{"formula": "Si vacancy near the SiO2/4H-SiC(1-100) interface", "case": "in 4H-SiC at 1.0 Å from interface 1, a (3C, 1O)-coordinated site", "xc": "r2SCAN meta-GGA", "remark": "one site in one model; one charge is only metastable; the defect moves or rebonds away from this site; includes a wider rearrangement of the stack; its rebonding leaves an atom further out short of a bond; not converged with the cell's size; the same calculation in HSE06 missed its lab check", "-1/-2 CTL referenced to the 4H-SiC VBM [eV]": 3.38}
{"formula": "C vacancy near the Al2O3/4H-SiC(0001) interface", "case": "SiC side of interface 1 between Si-face 4H-SiC(0001) and Al2O3, depth 1.4 Å, site with bonds to 4 Si", "xc": "HISS", "remark": "one site in one model; a metastable level in HSE06; the defect moves or rebonds away from this site; the same calculation in HSE06 missed its lab check", "+2/+1 CTL referenced to the 4H-SiC VBM [eV]": 2.48, "+1/0 CTL referenced to the 4H-SiC VBM [eV]": 2.37}